Calculated properties

- gaseous TaCl3(OiPr)2⁺, doublet, cation of: trichlorodiisopropoxotantalum: ωB97X-D3(BJ) shortest central atom–ligand distance d(Ta–Cl) 2.272 Å, longest Ta–Cl distance from the central atom to a ligand 2.458 Å, shortest central atom–ligand distance d(Ta–O) 1.792 Å, longest Ta–O distance from the central atom to a ligand 1.798 Å, smallest Cl–Ta–Cl bond angle 63 deg, maximum Cl-Ta-Cl angle 144 deg